r2SCAN+rVV10 predicts that HfCl4 adsorbed on a full inhibitor layer of bis(dimethylamino)dimethylsilane (bound by SiMe2(NMe2)2 + H* → SiC4H12N* + C2H7N; 1.7 per nm²) on OH-terminated amorphous HfO2 (6.7 OH nm⁻²) (1.19 nm² surface unit cell) (remark: one patch of a glass that a learned potential made) has a minimum Cl(molecule)–Hf(surface) distance of 2.66 angstrom, a minimum Hf(molecule)–O(surface) distance of 2.11 angstrom, a vertical position of the precursor's Hf atom relative to the topmost non-hydrogen atom of the unperturbed layer, positive above of -3.2 angstrom and a Bader charge of the adsorbate of -0.16 e.